DFT results

crystal & space group & system & method & remark & result \\
\hline
CO on CH/Ir(111) at a precoverage of 3.9 CH/nm² & - & lateral cell area: 1.03 nm² & optB88-vdW//rev-vdW-DF2 & the same calculation in rev-vdW-DF2 missed its lab check on clean surfaces & E_ads (negative if bound) -1.96 eV; coverage-induced change in adsorption energy from the clean surface (positive if weaker) 0.17 eV \\
the reaction TiCpCl3* + AlI3* → TiCpCl2* + AlClI3* on Al-terminated Al3Ti(110) & - & - & r2SCAN+rVV10//rev-vdW-DF2 & this method puts whole depositions too far uphill; may include the slab's own magnetism; a bond is so stretched that an adsorbate may be little more than its pieces & reaction energy relative to isolated adsorbed species, without coadsorbate interactions -0.15 eV \\
amorphous In-Ga-Zn-O (In:Ga:Zn = 1:2:1) & - & O atom (bonded to 2 In, 1 Ga and 1 Zn at 1.95 to 2.28 Å), quenched structure 4, no defects & r2SCAN meta-GGA & such values missed their lab check; a learned potential made the glass & C_Q(¹⁷O) 2.47 MHz; electric field gradient asymmetry parameter 0.49 \\
monoclinic HfO2 & P21/c & Ni on Hf's site, net spin 1 μB at charge -1 and 2 μB at charge -2 & HSE06 hybrid DFT & the spin is unsure; the host also self-traps holes; from an extrapolated curve; such barriers missed their lab check, and real ones can be far lower & classical hole trapping barrier from configuration-coordinate potential energy curves, defect charge -2 before capture 0.05 eV \\
cubic yttrium oxide & - & Ru at the Y position (RuY), site 8a, first coordination shell 6 × O, average site–O distance 2.28 Å & DD-RSH-CAM & less sure for a partly filled d or f shell; a charge may not be stable; an unsure finite-size correction; the carriers may be the host's own; the host's gap may be too wide & (−4/−5) transition level above the valence band 7.04 eV; (−4/−5) transition level below the conduction band 0.04 eV \\
(001)-oriented polar orthorhombic Hf0.5Zr0.5O2 (space group Pca2_1) between short-circuited (110)-oriented molybdenum electrodes & - & 8 cation planes thick, ordered alloy, bcc Mo strained to fit the film, abrupt single-domain model, polarization counted from cubic fluorite, with 1 O added for each outermost cation at its top interface, polarized away from the top interface & r2SCAN+rVV10 & not checked against measurements & n-type Schottky barrier shift at the top interface with respect to the stoichiometric case 0.32 eV \\
fluorinated wurtzite ZnO(10-10), with 11.9 F per nm² & - & Cl atom (in Cl3Hf; bonded to Hf) of reacted HfCl4 (split into Cl3Hf (on F, O and Zn) and Cl (on Zn)), adsorption density 0.75 nm⁻² & PBEsol ΔSCF on r2SCAN+rVV10 geometries & not checked against measurements; the surface is metastable, as it has a lower form; other products may be lower & Cl 2p3/2 core-level shift (CLS) from the line of Cl bound to Hf in gas-phase HfCl4 -1.12 eV \\
the gas-phase reaction In(dmae)3 → In(dmae)2 + dmae & - & dmae: 2-dimethylaminoethoxo & a collision-limit estimate on PBE0-D3(BJ) & not checked against measurements & upper bound on log10(k∞/s⁻¹) at 200 °C -12.9; upper bound on log10(k∞/s⁻¹) at 300 °C -6.9; upper bound on log10(k∞/s⁻¹) at 400 °C -2.6 \\
ordered Sc0.125Al0.875N & #8 & interstitial Ru atom (Ru_i), chemically ordered alloy & HSE06 hybrid DFT & a lower state may be missing; this method missed its lab check & maximum stable charge state 3 e; lowest stable charge state -2 e \\
isolated system of one neutral calcium atom and one neutral iron atom & - & energetically most favorable electronic state identified & scalar-relativistic r2SCAN & - & HOMO eigenvalue at an interatomic distance of 0.2 Å -3.73 eV; HOMO eigenvalue at an interatomic distance of 0.25 Å -3.18 eV; HOMO eigenvalue at an interatomic distance of 0.3 Å -4.14 eV; HOMO eigenvalue at an interatomic distance of 0.35 Å -3.87 eV; HOMO eigenvalue at an interatomic distance of 0.4 Å -3.60 eV; HOMO eigenvalue at an interatomic distance of 0.45 Å -3.35 eV \\
amorphous InGaZnO4 of low density (4.75 g/cm³) & - & O atom (bonded to 2 In and 1 Ga; 2.57 Å from the defect) at an O vacancy holding one H (charge -1; as H on metal; the missing O was bonded to 2 In and 1 Ga; nearest metals Ga at 1.7 Å, In at 2.6 Å, Ga at 3.2 Å, Zn at 3.3 Å and In at 3.5 Å) & r2SCAN meta-GGA & such values missed their lab check; a learned potential made the glass; it may ionize in a larger cell; metals trap two of the electrons, and in HSE06 such forms are almost never as stable as charge +1 & C_Q(¹⁷O) 5.19 MHz; electric field gradient asymmetry parameter 0.36 \\
tetragonal tin monoxide & - & N at the O position (NO), charge -1, atom: Sn with 1 N at 2.17 Å and 3 O at 2.27 to 2.28 Å, 2.2 Å from the defect & r2SCAN ΔSCF & such values missed their lab check, which had only other elements & change in tin 3d binding energy from its perfect-crystal value -0.52 eV; Sn 3d initial-state CLS vs. defect-free bulk -0.42 eV; final-state contribution to the Sn 3d core-level shift relative to the perfect crystal -0.10 eV \\
P63mc phase of GaN incorporating 2.7×10²¹ Mg atoms per cm³ in place of 6.25% of its Ga atoms & - & regularly spaced neutral dopants, constrained to the pristine r2SCAN cell, no SO coupling & LAK on r2SCAN geometries & not checked against measurements & Fermi level penetration into the valence band (rigid bands of the pure host, same hole density) 0.266 eV; g(EF) of the undoped host in the rigid-band model at equal hole concentration 1.6e+22 per eV per cm³ \\
MoSi2-type PdZr2 & #139 & relaxed using the r2SCAN functional & r2SCAN+SOC & - & (ρ₀λ)_a, constant mean free path 12.2 ×10⁻¹⁶ Ω m²; product of bulk resistivity and electron mean free path for current along c, with constant mean free path 13.9 ×10⁻¹⁶ Ω m²; ρλ (constant λ, from direction-averaged σ) 12.7 ×10⁻¹⁶ Ω m² \\
the reaction RhH(PF3)4(g) + SiH3N(CH3)2(g) → RhSi(s) + 4 PF3(g) + CH3NCH2(g) + 5/2 H2(g) & - & - & ωB97M-V with measured sublimation enthalpies and rev-vdW-DF2's formation energy of the solid & this method missed its lab check & ΔH_rxn(298 K) 1.16 eV \\
elementary step C2H4* → 2CH2* on silicon-terminated IrSi(011) (indexed with b < a < c) & - & - & harmonic transition-state theory on RPBE//rev-vdW-DF2 & - & base-10 logarithm of the forward reaction rate constant in s⁻¹ at 200 °C -3.1; base-10 logarithm of the forward reaction rate constant in s⁻¹ at 300 °C -0.3; base-10 logarithm of the forward reaction rate constant in s⁻¹ at 400 °C 1.7; log₁₀(k_−1/s⁻¹), reverse step, per site with θ = 1 for each reacting adsorbate, T = 300 °C 2.8; log10 of the reactive sticking coefficient at 300 °C -13.7 \\
Ir3La7 & #186 & relaxed using the r2SCAN functional & r2SCAN+SOC + Boltzmann transport with a constant relaxation time & the same calculation in r2SCAN missed its lab check on Hall coefficients for a constant mean free path & ordinary low-field Hall coefficient RH for B ∥ a at 295 K (negative for electrons) 6.88 ×10⁻¹⁰ m³/C; low-field ordinary Hall coeff. (295 K, B ∥ c, n-type negative) -5.95 ×10⁻¹⁰ m³/C; directionally averaged low-field Hall coefficient R0 at T = 295 K 2.60 ×10⁻¹⁰ m³/C \\
CH3CH(CH3)NCCH3* → CH3CH(CH3)NCCH2* + H* on Al/Ni-terminated NiAl(110) & - & - & r2SCAN+rVV10//rev-vdW-DF2 & the same calculation in rev-vdW-DF2 missed its lab check & activation energy (Ea) relative to the adsorbed reactant state 1.04 eV \\
an isolated pair of neutral Cr and Tl atoms & - & lowest electronic state found, classical scattering by the repulsive part of the potential, Cr striking Tl at rest, by laboratory energy & scalar-relativistic r2SCAN & not checked against measurements & elastic stopping cross section at 125 eV 196 eV Å²; elastic stopping cross section at 376 eV 359 eV Å²; elastic stopping cross section at 1254 eV 660 eV Å²; elastic stopping cross section at 3763 eV 1080 eV Å² \\
SrPtAs & P63/mmc & r2SCAN structure & r2SCAN + Boltzmann transport with a constant mean free path & this method missed its lab check; so anisotropic that a polycrystal's value can lie far from the mean & ordinary low-field Hall coefficient RH for B ∥ a at 295 K (negative for electrons) 5.26 ×10⁻¹⁰ m³/C; low-field ordinary Hall coeff. (295 K, B ∥ c, n-type negative) 4.96 ×10⁻¹⁰ m³/C; directionally averaged low-field Hall coefficient R0 at T = 295 K 5.16 ×10⁻¹⁰ m³/C \\
amorphous In-Ga-Zn-O (In:Ga:Zn = 2:1:3) & - & Zn atom (neighbours O at 1.91, 1.98, 2.02 and 2.09 Å; H at 1.83 Å; nearest metal Zn at 2.87 Å; 1.83 Å from the defect) at interstitial H (charge 0; as H on metal; nearest metals Zn at 1.8 Å, Zn at 1.9 Å, Zn at 2.6 Å, Ga at 2.6 Å and Zn at 3.0 Å) & r2SCAN meta-GGA & a learned potential made the glass; the structure isn't a minimum in HSE06; the isotropic part lacks core polarization; this form is never the stable one in HSE06 & isotropic HFCC of ⁶⁷Zn -23.3 MHz; zinc-67 principal hyperfine parameter A of smallest magnitude -9.3 MHz; principal ⁶⁷Zn HFCC (middle in magnitude) -26.9 MHz; largest-magnitude principal value of the ⁶⁷Zn hyperfine tensor -33.8 MHz \\
the reaction CH3* → CH2* + H* on Ru(10-15) & - & - & optB88-vdW//rev-vdW-DF2 & the same calculation in rev-vdW-DF2 missed its lab check & activation energy (Ea) relative to the adsorbed reactant state 0.61 eV \\
gas-phase dissociative electron attachment e⁻ + SiMe2(OH) → SiMe2 + OH⁻ & - & - & ωB97M-V//ωB97X-D3(BJ) & not checked against measurements & reaction threshold energy from thermochemistry at 0 K 2.47 eV \\
W(110) with a terrace F coverage of 8.0 nm⁻² & - & etch step *WF3 + *F → WF4(g) (the W is an adatom, and takes F from the terrace), A = 1.13 nm² per surface cell & RPBE//r2SCAN+rVV10 & not checked against measurements & ΔE_rxn (to adsorbed products) 0.11 eV \\
hydrogen-terminated Si(001)-2×1 surface & - & reaction Si2H6(g) + H* → Si2H5* + H2(g) (exchange with a surface group; the molecule's Si atom gives one of its own H atoms to the leaving group, and takes the surface's) at a surface Ge atom next to Ge, lateral cell area of 2.36 nm² & ωB97M-V//r2SCAN+rVV10 with a CCSD(T) cluster correction & not checked against measurements & transition-state energy relative to the adsorbed state 2.42 eV; relative energy of the transition state (zero = separated reactants) 1.92 eV; backward barrier from the adsorbed products 2.49 eV; overall reaction barrier, maximum energy rise from any state to a subsequent state, including product desorption 2.42 eV \\
gas-phase reaction InH2(CF3) → InH2 + CF3 & - & - & a collision-limit estimate on ωB97M-V//PBE0-D3(BJ) & not checked against measurements & upper bound on log10(k∞/s⁻¹) at 200 °C -12.9; upper bound on log10(k∞/s⁻¹) at 300 °C -7.7; upper bound on log10(k∞/s⁻¹) at 400 °C -4.0 \\
polar orthorhombic (Pca21) Hf0.5Zr0.5O2 with Pb on 9.38% of the cation sites and compensating vacancies on 4.69% of the O sites & - & stress-free, Zr15Hf14Pb3O61 SQS supercell, one configuration & r2SCAN+rVV10 & - & CN_eff(O) 3.2; average length of bonds to O 2.132 Å \\
F-43m SiGe host with nitrogen incorporated at 3.12% of the silicon lattice positions (7.3×10²⁰ cm⁻³) & - & ordered alloy, periodically repeated neutral dopants, lattice constants fixed at the undoped r2SCAN values, no SOC & r2SCAN meta-GGA & not checked against measurements & calculated mean height above the valence band edge of the impurity band in the forbidden gap 0.43 eV; calculated minimum energy E_min of the impurity-derived gap states (vs. VBM) 0.00 eV; calculated E_max(in-gap impurity band) − Ev 0.57 eV; electron occupancy of the impurity band in the bandgap 50 %; N character of the in-gap impurity band 13 %; combined contribution of the sites adjacent to the N dopant to the in-gap defect band 35 % \\
decomposition of adsorbed SiClF3 to adsorbed SiF3 and adsorbed Cl on the silicon-terminated (10-11) face of hexagonal MoSi2 & - & - & rev-vdW-DF2 & - & Si–Cl distance in the transition state, breaking bond 2.26 Å; imaginary frequency of the transition state (magnitude, rigid slab) 88 cm⁻¹; net Bader charge of the adsorbate at the transition state -0.32 e; zero-point energy contribution to the forward activation barrier -0.03 eV \\
an extra Bi atom in organosilicate glass (SiCOH) with one methyl group to each Si & - & Fermi level at mid-gap & r2SCAN+rVV10 on r2SCAN geometries & not checked against measurements; the glass is a bond-switching model & most stable charge state 0.00 e \\
amorphous In-Ga-Zn oxide (In:Ga:Zn = 1:3:2) & - & O atom (bonded to 1 In and 2 Ga; 3.00 Å from the defect) at an O vacancy holding two H (charge 0; as two H on metals; the missing O was bonded to 2 In and 1 Ga; nearest metals In at 1.8 Å, Ga at 1.8 Å, In at 2.3 Å, Ga at 3.1 Å and Ga at 3.2 Å) & r2SCAN meta-GGA & such values missed their lab check; a learned potential made the glass & C_Q(¹⁷O) 5.58 MHz; electric field gradient asymmetry parameter 0.47 \\
free-standing (101) slab of tetragonal (P42/nmc) Hf0.5Zr0.5O2 with 5 cation layers & - & bare slab biaxially strained by -3%, Hf and Zr on alternating cation planes, indices based on a 3.6 × 3.6 × 5.2 Å unit cell & one-shot HSE06 on r2SCAN+rVV10 orbitals and geometries & this method missed its lab check; the k-mesh can miss a band edge & bulk-based ionization potential (IP) of the positive polar face 8.14 eV; depth of the bulk valence band maximum below the vacuum level of the negative polar face 8.70 eV \\